Relaxed structures from a DFT study of interstitial Ni at the perfect screw dislocation in GaAs (F-43m)

They can include metastable forms and reference structures, such as a clean host or a free molecule. Learned potentials proposed many of the starting structures, and made any amorphous part.

The defect in the dipole's cell (As288Ga288Ni, charge +2), relaxed in r2SCAN:
577
Lattice="21.2493 -19.6576 2.0034 20.655 19.6576 -2.0062 0 0 16.0337" pbc="T T T"
Ga 30.105 10.245 -0.981
As 13.841 9.339 -0.754
As 27.772 9.483 -0.761
Ga 13.838 6.883 -0.677
As 25.455 6.196 -0.552
Ga 16.152 10.177 -0.601
Ga 23.116 10.272 -0.568
As 16.151 12.634 -0.574
Ga 25.427 13.568 -0.602
As 18.507 6.125 -0.501
Ga 20.812 6.972 -0.482
As 20.806 9.426 -0.531
As 23.112 12.726 -0.512
Ga 18.46 13.477 -0.482
Ga 25.456 3.747 -0.381
Ga 18.535 3.674 -0.35
As 18.436 15.932 -0.342
Ga 20.738 16.787 -0.307
Ga 16.435 0.379 -0.036
Ga 23.194 0.444 -0.014
Ga 40.731 0.403 0.005
As 20.658 19.235 -0.045
Ga 5.791 0.48 0.109
As 25.686 -3.678 0.423
Ga 14.129 -2.955 0.385
As 5.688 2.918 0.383
Ga 35.994 3.629 0.414
Ga 27.992 -2.844 0.52
Ga 29.956 0.544 0.471
As 33.677 2.772 0.588
Ga 8.005 3.685 0.623
As 11.859 -3.881 0.693
As 8.01 6.15 0.74
Ga 11.815 -6.294 0.768
As 30.41 -6.974 0.862
Ga 31.282 6.974 0.887
As 10.338 9.382 0.992
As 31.292 9.425 0.971
As 9.462 -6.962 1.113
Ga 10.33 6.921 1.071
Ga 32.726 -6.191 1.196
As 28.937 6.266 1.207
Ga 12.67 10.149 1.21
As 32.728 -3.712 1.271
As 12.731 2.778 1.336
Ga 28.94 3.844 1.274
Ga 26.604 10.305 1.282
As 15.018 6.085 1.374
As 17.322 9.379 1.421
As 24.29 9.469 1.42
As 26.613 12.759 1.355
Ga 14.985 13.44 1.42
Ga 7.044 -2.765 1.522
Ga 15.032 3.628 1.526
As 21.982 6.165 1.532
Ga 17.328 6.923 1.479
Ga 24.286 7.017 1.455
Ga 19.632 10.221 1.473
As 19.624 12.675 1.518
Ga 21.932 13.52 1.516
As 4.74 -3.633 1.576
Ga 35.046 -2.937 1.565
As 26.66 2.911 1.598
As 10.721 -0.569 1.663
As 19.705 2.852 1.695
Ga 21.997 3.712 1.681
As 21.899 15.972 1.67
As 34.939 -0.484 1.886
Ga 12.956 0.365 1.926
As 17.503 -0.454 2.042
As 24.332 -0.401 2.032
Ga 2.283 0.439 1.995
Ga 19.787 0.408 2
Ga 26.587 0.45 1.972
Ga 37.256 0.38 1.988
As 6.961 -0.333 2.091
As 20.008 -16.806 2.277
Ga 22.313 -15.954 2.299
As 22.192 -3.698 2.309
Ga 17.574 -2.905 2.287
As 22.284 -13.501 2.441
As 19.922 -6.99 2.449
As 15.274 -3.751 2.408
Ga 24.486 -2.845 2.356
As 37.184 2.82 2.362
Ga 4.535 3.725 2.405
Ga 17.634 -12.736 2.483
Ga 24.597 -12.67 2.519
As 17.622 -10.281 2.539
Ga 19.936 -9.445 2.493
Ga 15.284 -6.203 2.539
Ga 22.23 -6.152 2.459
As 15.315 -13.571 2.578
As 24.592 -10.211 2.554
As 26.908 -6.92 2.622
As 29.262 -3.641 2.634
Ga 10.618 -2.912 2.613
Ga 26.906 -9.378 2.69
As 9.178 3.006 2.726
Ga 32.489 3.68 2.715
Ga 12.97 -9.469 2.75
As 12.972 -7.023 2.769
Ga 29.236 -6.121 2.798
As 32.482 6.133 2.817
Ga 29.979 0.663 3.019
Ga 30.111 10.267 3.026
Ga 9.08 0.602 3.07
As 11.525 6.096 3.142
As 33.928 -7.057 3.193
Ga 8.29 -6.09 3.181
As 30.134 3.068 3.245
Ga 11.527 3.63 3.236
Ga 27.759 7.057 3.245
Ga 31.579 -2.956 3.303
Ga 13.844 6.9 3.338
As 13.838 9.358 3.262
As 27.777 9.499 3.255
As 8.318 -3.624 3.358
As 25.459 6.206 3.45
Ga 16.152 10.183 3.409
Ga 23.113 10.265 3.44
As 16.148 12.641 3.438
Ga 25.423 13.56 3.402
As 18.5 6.116 3.51
Ga 20.807 6.966 3.526
As 20.803 9.42 3.478
As 23.11 12.717 3.495
Ga 18.458 13.482 3.53
As 36.23 -3.759 3.551
Ga 3.545 -2.83 3.64
As 16.22 2.809 3.595
Ga 25.466 3.756 3.566
Ga 38.531 -2.906 3.684
As 23.177 2.896 3.704
Ga 18.525 3.661 3.662
As 18.431 15.938 3.674
Ga 20.733 16.793 3.709
As 38.468 -0.454 3.936
As 3.386 -0.393 3.982
As 20.962 -0.423 4.029
As 27.903 -0.332 3.965
Ga 16.274 0.373 3.987
Ga 33.961 0.386 4.007
Ga 40.761 0.405 3.993
Ga 23.228 0.452 4.005
As 20.643 19.24 3.986
As 13.948 -0.482 4.08
Ga 5.656 0.437 4.07
As 31.733 -0.583 4.197
As 23.48 -16.772 4.28
Ga 18.841 -15.992 4.314
As 18.742 -3.725 4.307
Ga 21.038 -2.873 4.284
Ga 18.766 -6.178 4.447
As 25.692 -3.648 4.414
Ga 14.087 -2.925 4.395
As 5.71 2.903 4.393
Ga 36.023 3.654 4.428
As 18.807 -13.538 4.464
As 25.761 -13.48 4.53
Ga 21.12 -12.697 4.454
As 21.107 -10.24 4.499
Ga 23.421 -9.406 4.541
As 16.458 -7.016 4.529
As 23.411 -6.947 4.487
Ga 27.99 -2.787 4.475
Ga 14.158 -12.743 4.626
Ga 16.465 -9.468 4.56
Ga 25.724 -6.113 4.579
As 33.715 2.799 4.584
Ga 28.076 -12.668 4.704
As 14.151 -10.297 4.704
As 28.076 -10.215 4.715
As 11.752 -3.657 4.68
Ga 7.998 3.823 4.683
Ga 11.764 -6.138 4.769
As 7.987 6.244 4.762
Ga 30.402 -9.446 4.942
As 30.411 -6.987 4.858
Ga 31.292 6.979 4.88
As 10.339 9.396 4.997
As 31.293 9.429 4.973
As 9.454 -6.933 5.129
Ga 10.333 6.938 5.075
Ga 32.764 -6.322 5.182
As 32.811 -3.898 5.233
As 28.949 6.26 5.213
Ga 12.669 10.155 5.242
Ga 28.906 3.832 5.262
Ga 26.595 10.309 5.29
As 12.723 2.73 5.375
As 15.012 6.069 5.385
As 17.321 9.376 5.429
As 24.287 9.463 5.429
As 26.599 12.755 5.369
Ga 14.984 13.436 5.439
Ga 7.063 -2.807 5.497
Ga 15.028 3.606 5.546
As 21.981 6.165 5.541
Ga 17.323 6.917 5.488
Ga 24.284 7.012 5.46
Ga 19.633 10.221 5.481
As 19.628 12.677 5.525
Ga 21.939 13.524 5.523
As 4.746 -3.648 5.578
Ga 35.081 -2.966 5.567
As 26.638 2.955 5.594
Ga 9.044 0.55 5.675
As 19.71 2.853 5.702
Ga 22.003 3.714 5.681
As 21.911 15.978 5.675
As 35.152 -0.507 5.904
Ga 26.695 0.518 5.907
As 17.519 -0.457 5.995
As 6.832 -0.389 6.023
As 24.431 -0.385 6.035
Ga 2.283 0.438 6.044
Ga 19.802 0.408 5.985
Ga 37.4 0.382 6.004
Ga 12.857 0.327 6.141
As 20.013 -16.806 6.284
Ga 22.316 -15.96 6.304
As 22.217 -3.681 6.324
Ga 17.573 -2.904 6.285
As 22.288 -13.506 6.448
As 15.273 -3.755 6.391
Ga 24.52 -2.837 6.367
As 37.208 2.816 6.367
Ga 4.532 3.723 6.388
Ga 17.645 -12.722 6.493
Ga 24.599 -12.671 6.529
Ga 19.945 -9.434 6.505
As 19.933 -6.978 6.462
Ga 15.287 -6.206 6.535
Ga 22.244 -6.14 6.469
As 15.329 -13.553 6.594
As 17.631 -10.269 6.552
As 24.587 -10.216 6.56
As 26.896 -6.946 6.62
As 29.207 -3.687 6.596
Ga 12.971 -9.464 6.723
Ga 26.906 -9.407 6.691
As 12.967 -7.014 6.716
As 31.718 -0.633 6.724
As 9.172 2.862 6.657
Ga 32.523 3.685 6.687
Ga 29.217 -6.156 6.793
Ga 10.616 -3.013 6.827
As 32.472 6.136 6.819
Ga 30.108 10.252 7.035
Ga 31.537 -3.069 7.1
As 10.702 -0.59 7.088
As 11.508 6.094 7.144
As 33.924 -7.054 7.239
Ga 8.269 -6.098 7.203
As 30.136 3.041 7.224
Ga 11.48 3.632 7.21
Ga 27.754 7.067 7.243
Ga 13.837 6.884 7.345
As 13.84 9.339 7.272
As 27.771 9.5 7.257
As 8.275 -3.645 7.399
Ga 29.828 0.683 7.372
Ga 16.151 10.176 7.418
Ga 23.118 10.271 7.449
As 16.15 12.633 7.449
Ga 25.428 13.566 7.42
As 18.508 6.127 7.518
As 25.459 6.209 7.461
Ga 20.813 6.974 7.535
As 20.807 9.427 7.488
As 23.113 12.725 7.507
Ga 18.459 13.476 7.538
As 36.221 -3.765 7.581
Ga 3.561 -2.822 7.645
As 16.244 2.816 7.61
Ga 25.453 3.762 7.589
Ga 38.522 -2.911 7.703
As 23.173 2.895 7.714
Ga 18.537 3.677 7.668
As 18.436 15.93 7.682
Ga 20.737 16.786 7.714
Ga 33.845 0.356 7.828
As 38.459 -0.463 8.002
As 3.485 -0.381 8.001
As 20.978 -0.412 8.037
Ga 16.434 0.382 7.986
Ga 40.741 0.403 8.031
Ga 23.278 0.452 8.012
As 20.657 19.233 7.982
As 14.194 -0.504 8.065
As 27.83 -0.409 8.054
Ga 5.791 0.48 8.127
As 23.474 -16.77 8.295
Ga 18.854 -15.983 8.325
As 18.741 -3.714 8.314
Ga 21.045 -2.864 8.294
As 25.71 -3.66 8.431
Ga 14.129 -2.952 8.404
As 5.688 2.918 8.402
Ga 36.005 3.621 8.422
As 18.814 -13.533 8.472
As 25.763 -13.48 8.542
Ga 21.126 -12.695 8.461
As 21.112 -10.24 8.507
As 16.45 -7.006 8.539
As 23.415 -6.948 8.497
Ga 18.763 -6.17 8.456
Ga 28.038 -2.88 8.528
Ga 14.152 -12.724 8.634
Ga 16.459 -9.461 8.57
Ga 23.425 -9.407 8.551
Ga 25.73 -6.127 8.587
As 33.676 2.753 8.567
Ga 8.005 3.686 8.64
Ga 28.071 -12.648 8.749
As 14.134 -10.268 8.711
As 28.073 -10.199 8.74
As 11.86 -3.878 8.711
Ga 11.817 -6.29 8.786
As 8.009 6.152 8.756
As 30.401 -6.975 8.863
Ga 31.3 6.974 8.899
Ga 30.407 -9.44 8.953
As 10.334 9.388 9.006
As 31.295 9.425 8.986
As 9.463 -6.956 9.131
Ga 10.329 6.926 9.086
Ga 32.722 -6.204 9.176
As 32.724 -3.728 9.201
Ga 28.88 3.867 9.249
As 28.946 6.281 9.206
Ga 12.661 10.169 9.227
Ga 26.608 10.298 9.309
As 12.729 2.781 9.353
As 15.017 6.088 9.395
As 17.321 9.38 9.441
As 24.291 9.468 9.439
As 26.615 12.753 9.378
Ga 14.973 13.447 9.435
Ga 7.044 -2.765 9.541
Ga 15.03 3.632 9.544
As 21.984 6.166 9.549
Ga 17.327 6.925 9.497
Ga 24.287 7.017 9.474
Ga 19.632 10.221 9.492
As 19.623 12.675 9.537
Ga 21.932 13.519 9.535
As 4.741 -3.635 9.597
Ga 35.038 -2.93 9.568
As 26.637 2.959 9.616
As 10.717 -0.568 9.68
As 19.709 2.854 9.71
Ga 22.002 3.715 9.697
As 21.899 15.97 9.689
As 34.893 -0.484 9.893
Ga 12.951 0.368 9.942
Ga 2.282 0.438 10.017
Ga 19.801 0.409 10.011
Ga 37.228 0.372 9.999
Ga 26.724 0.538 10.007
As 17.513 -0.452 10.054
As 24.461 -0.387 10.08
As 6.962 -0.333 10.11
As 20.008 -16.807 10.3
Ga 22.313 -15.956 10.32
As 22.228 -3.681 10.33
Ga 17.579 -2.902 10.303
As 15.278 -3.749 10.425
Ga 24.54 -2.846 10.391
As 37.164 2.811 10.385
Ga 4.535 3.724 10.423
As 22.282 -13.503 10.459
Ga 17.637 -12.736 10.499
Ga 24.594 -12.674 10.537
Ga 19.942 -9.44 10.511
As 19.934 -6.982 10.466
Ga 22.246 -6.141 10.478
As 15.315 -13.575 10.591
As 17.626 -10.279 10.556
As 24.586 -10.217 10.571
As 26.894 -6.936 10.64
Ga 15.287 -6.201 10.556
Ga 10.616 -2.912 10.63
Ga 26.898 -9.391 10.707
As 29.224 -3.697 10.652
As 9.178 3.008 10.743
Ga 32.531 3.664 10.708
Ga 12.974 -9.467 10.767
As 12.974 -7.021 10.786
Ga 29.222 -6.168 10.816
As 32.481 6.121 10.833
Ga 30.112 10.256 11.046
Ga 9.079 0.604 11.087
As 33.909 -7.031 11.207
Ga 8.29 -6.092 11.201
Ga 31.538 -3.051 11.204
As 30.119 3.179 11.219
As 11.523 6.101 11.158
Ga 11.526 3.634 11.252
Ga 27.773 7.019 11.285
As 13.83 9.374 11.279
As 27.784 9.471 11.278
As 8.318 -3.625 11.376
Ga 13.839 6.912 11.354
Ga 16.148 10.19 11.425
Ga 25.423 13.557 11.421
Ga 29.941 0.86 11.471
As 18.5 6.115 11.525
As 25.459 6.209 11.473
Ga 20.806 6.965 11.543
As 20.803 9.419 11.495
Ga 23.113 10.263 11.459
As 16.14 12.648 11.453
As 23.11 12.716 11.512
Ga 18.452 13.485 11.545
As 36.208 -3.751 11.567
As 16.219 2.809 11.609
Ga 25.453 3.767 11.625
Ga 38.514 -2.906 11.699
Ga 3.545 -2.831 11.659
As 23.172 2.893 11.722
Ga 18.525 3.661 11.676
As 18.422 15.94 11.688
Ga 20.726 16.792 11.724
As 31.669 -0.681 11.837
As 38.437 -0.455 11.956
As 3.388 -0.394 12.002
As 20.978 -0.424 12.03
Ga 16.27 0.372 11.995
Ga 23.25 0.449 12.02
Ga 33.864 0.373 12.038
Ga 40.738 0.402 12.012
As 20.636 19.24 11.998
As 13.944 -0.484 12.092
Ga 5.657 0.437 12.089
As 27.946 -0.398 12.198
As 23.48 -16.773 12.3
Ga 18.827 -15.998 12.333
As 18.747 -3.726 12.32
Ga 21.045 -2.874 12.299
Ga 14.084 -2.927 12.41
As 5.711 2.903 12.411
As 18.799 -13.543 12.483
As 25.761 -13.481 12.548
Ga 21.115 -12.701 12.472
As 21.104 -10.244 12.518
As 16.458 -7.019 12.545
As 23.412 -6.949 12.508
Ga 18.768 -6.18 12.463
As 25.717 -3.655 12.459
Ga 35.977 3.627 12.453
Ga 14.159 -12.75 12.644
Ga 16.465 -9.472 12.577
Ga 23.42 -9.41 12.56
Ga 25.727 -6.123 12.608
Ga 28.056 -2.885 12.584
As 33.653 2.777 12.636
Ga 28.076 -12.669 12.722
As 14.149 -10.303 12.72
As 28.075 -10.215 12.733
As 11.749 -3.66 12.696
Ga 8 3.825 12.701
Ga 11.763 -6.143 12.786
As 7.989 6.246 12.78
As 30.408 -6.987 12.883
Ga 31.286 6.952 12.916
Ga 30.402 -9.445 12.962
As 10.338 9.401 13.018
As 31.288 9.408 12.991
As 9.453 -6.942 13.147
Ga 10.334 6.942 13.093
Ga 32.752 -6.273 13.201
As 32.763 -3.84 13.242
As 28.956 6.189 13.258
Ga 12.662 10.179 13.259
Ga 26.599 10.298 13.308
As 12.723 2.73 13.39
Ga 28.91 3.738 13.421
As 15.012 6.07 13.397
As 17.319 9.377 13.442
As 24.287 9.461 13.447
As 26.6 12.747 13.384
Ga 7.063 -2.808 13.515
Ni 30.134 -0.331 13.539
Ga 17.322 6.918 13.503
Ga 24.283 7.01 13.489
Ga 19.631 10.221 13.497
As 19.626 12.678 13.538
Ga 14.978 13.446 13.455
Ga 21.937 13.525 13.538
As 4.746 -3.65 13.596
Ga 35.049 -2.953 13.58
As 26.612 2.928 13.635
Ga 15.028 3.606 13.559
As 21.98 6.163 13.556
Ga 9.045 0.55 13.693
As 19.707 2.851 13.714
Ga 22 3.712 13.706
As 21.91 15.979 13.688
As 35.069 -0.5 13.94
As 17.509 -0.462 13.998
As 6.835 -0.39 14.04
Ga 19.789 0.404 13.98
Ga 37.337 0.371 14.017
Ga 26.63 0.504 14.048
As 24.377 -0.399 14.069
Ga 2.278 0.439 14.058
Ga 12.857 0.326 14.155
As 20.002 -16.81 14.302
Ga 22.308 -15.963 14.321
As 22.206 -3.693 14.342
Ga 17.567 -2.909 14.295
As 15.268 -3.761 14.404
Ga 24.507 -2.847 14.398
As 37.184 2.809 14.388
Ga 4.532 3.723 14.404
As 22.284 -13.509 14.465
Ga 17.63 -12.737 14.512
Ga 24.597 -12.674 14.546
Ga 19.936 -9.444 14.523
As 19.925 -6.987 14.48
Ga 22.235 -6.15 14.489
As 15.31 -13.574 14.615
As 17.621 -10.281 14.57
As 24.586 -10.22 14.579
As 26.897 -6.952 14.648
Ga 15.282 -6.213 14.55
Ga 12.965 -9.476 14.742
Ga 26.905 -9.411 14.711
As 12.962 -7.025 14.733
As 29.241 -3.704 14.686
As 9.173 2.862 14.675
Ga 29.222 -6.167 14.83
Ga 10.615 -3.014 14.843
Ga 32.41 3.645 14.785
As 32.455 6.107 14.855
As 10.703 -0.591 15.104
Ga 8.269 -6.102 15.22
Ga 31.575 -3.024 15.191
As 31.639 -0.596 15.217
Ga 11.482 3.631 15.227
As 11.509 6.093 15.161
As 33.91 -7.022 15.262
As 30.112 2.826 15.348
Ga 27.756 7.043 15.273
As 8.275 -3.648 15.415
As 36.207 -3.756 15.591
As 16.243 2.813 15.624
Ga 38.512 -2.908 15.717
Ga 3.56 -2.821 15.659
As 23.163 2.891 15.733
Ga 33.817 0.374 15.917
As 38.445 -0.459 16.005
As 3.485 -0.38 16.013
As 20.916 -0.423 16.041
As 14.195 -0.507 16.079
As 27.761 -0.415 16.069
As 23.473 -16.77 16.309
Ga 18.834 -15.991 16.341
As 18.723 -3.724 16.327
Ga 21.021 -2.873 16.304
As 18.806 -13.54 16.49
Ga 21.118 -12.701 16.477
As 21.105 -10.248 16.525
As 23.405 -6.959 16.515
Ga 18.752 -6.179 16.472
As 25.763 -13.48 16.558
Ga 16.448 -9.471 16.587
Ga 23.418 -9.415 16.568
As 16.44 -7.016 16.555
Ga 25.718 -6.135 16.61
Ga 14.132 -12.745 16.657
As 14.124 -10.284 16.729
Ga 28.072 -12.647 16.767
As 28.076 -10.198 16.76
Ga 30.41 -9.439 16.978
